Within r2SCAN, an O atom (bonded to 3 In; 3.04 Å from the defect) at an O vacancy (charge 0; the missing O was bonded to 4 In; nearest metals In at 2.0 Å, In at 2.0 Å, In at 2.5 Å, In at 3.0 Å and Zn at 3.4 Å) in amorphous In-Ga-Zn oxide (In:Ga:Zn = 10:1:1) (remark: not checked against measurements; a learned potential made the glass; it may ionize in a larger cell; with the core hole its sign may differ) is found to have an initial-state O 1s binding-energy shift (relative to its element's mean in the defect-free film) of -0.42 eV and an initial-state O 1s binding-energy shift (relative to the same atom without the defect) of 0.20 eV. An O atom (bonded to 1 In, 1 Ga and 2 Zn; 3.09 Å from the defect) at interstitial H (charge -1; as a hydroxyl; nearest metals In at 2.5 Å, In at 2.7 Å, Zn at 2.8 Å, Zn at 2.8 Å and In at 2.9 Å) in amorphous In-Ga-Zn-O (In:Ga:Zn = 2:1:1) was studied in r2SCAN (remark: not checked against measurements; a learned potential made the glass; the structure isn't a minimum in HSE06; metals trap two of the electrons, and in HSE06 such forms are almost never as stable as charge +1; includes a lasting rearrangement of the glass; without the cell's charged background, about 0.2 eV higher per unit of positive charge; with the core hole its sign may differ), where its initial-state O 1s binding-energy shift (relative to its element's mean in the defect-free film) equals 0.23 eV and its initial-state O 1s binding-energy shift (relative to the same atom without the defect) equals -0.07 eV. Within r2SCAN, an O atom (bonded to 1 In, 1 Ga and 2 Zn; to 1 In and 2 Zn without the defect; 3.94 Å from the defect) at interstitial H (charge -1; as a hydroxyl; nearest metals Ga at 2.5 Å, Ga at 2.5 Å, Ga at 2.8 Å, Ga at 2.9 Å and In at 3.0 Å) in amorphous InGaZnO4 (remark: not checked against measurements; a learned potential made the glass; metals trap two of the electrons, and in HSE06 such forms are almost never as stable as charge +1; includes a lasting rearrangement of the glass; without the cell's charged background, about 0.2 eV higher per unit of positive charge; with the core hole its sign may differ) is found to have an initial-state O 1s binding-energy shift (relative to its element's mean in the defect-free film) of 0.07 eV and an initial-state O 1s binding-energy shift (relative to the same atom without the defect) of 0.58 eV. An O atom (bonded to 3 Ga; 3.15 Å from the defect) at interstitial H (charge -1; as H on metal; nearest metals Ga at 1.6 Å, Ga at 2.1 Å, Ga at 2.8 Å, Ga at 2.8 Å and Ga at 3.5 Å) in amorphous Ga2O3 (a-Ga2O3) was studied in r2SCAN (remark: not checked against measurements; a learned potential made the glass; usually not the lowest form at this charge; without the cell's charged background, about 0.2 eV higher per unit of positive charge; with the core hole its sign may differ), where its initial-state O 1s binding-energy shift (relative to its element's mean in the defect-free film) equals -0.09 eV and its initial-state O 1s binding-energy shift (relative to the same atom without the defect) equals 0.03 eV.